* Ra2TiO4 (space group P21/c), temperature: 300: HSE06 lattice thermal conductivity along the most conductive direction at 300 K from the Boltzmann transport equation with HSE06 1.06 W/mK, mean phonon thermal conductivity κph at 300 K for isotopically pure material (Boltzmann transport, HSE06) 0.87 W/mK, relative contribution of four-phonon processes to the scattering of heat-carrying modes at 300 K, from the Boltzmann transport equation with HSE06 18.5 %, phonon mean-free-path at a normalised accumulated thermal conductivity of 0.5 at 300 K (Peierls–Boltzmann equation, HSE06) 9.7 nm, a-axis lattice thermal conductivity at 300 K (BTE, HSE06) 0.80 W/mK, κph,b (300 K, HSE06 BTE) 1.06 W/mK
* tetragonal TiMgON (space group P4/mmm): r²SCAN crystallographic density Dx 4.44 g/cc, ΔE vs. competing phases 204 meV/atom, cohesive energy per atom 5.76 eV atom⁻¹, density of states at the Fermi level 0.34 per eV per atom
* orthorhombic Nb₂TiC₃ (space group Immm): r2SCAN with the coupling to phonons electronic heat capacity coefficient calculated with r2SCAN, after any correction for spin-orbit interaction 7.42 mJ/(mol K²)
* TaON (space group C2/m): r²SCAN lattice thermal conductivity along the most conductive direction at 300 K (BTE, r2SCAN) 12.30 W/mK, lattice heat conductivity over linear thermal expansivity (λ_lat/α) at 300 K with the r2SCAN functional 4.45 MW/m
* tetragonal AuZnAgSiTe₄ (space group I-4): HSE06+D3 net magnetic moment μ 0.00 Bohr magnetons per atom
* Al2HfTe4 (space group P63/mmc): r2SCAN+rVV10 ΔEf -0.53 eV atom⁻¹
* BaSrBiInO6 (space group P21): r²SCAN bulk modulus B 131 GPa
* Nb2CH2 (space group Fdd2): r²SCAN crystallographic density Dx 7.13 g/cc, ΔE vs. competing phases 129 meV/atom, cohesive energy per atom 5.37 eV atom⁻¹, density of states at the Fermi level 0.19 per eV per atom
* tetragonal VLaO₄: r²SCAN crystallographic density Dx 4.62 g/cc, ΔE vs. competing phases -172 meV/atom, cohesive energy per atom 6.61 eV atom⁻¹
* monoclinic ordered Sc₂Hf₀.₅Ti₀.₅N₃ (space group C2): r²SCAN shear modulus μ 183 GPa, modulus of elasticity in tension 436 GPa
* Be2SnAs6 (space group C2/m): r²SCAN ΔEf -0.14 eV atom⁻¹
* monoclinic AlTiZr₄Si₂N (space group C2/m): r²SCAN shear modulus μ 104 GPa, modulus of elasticity in tension 254 GPa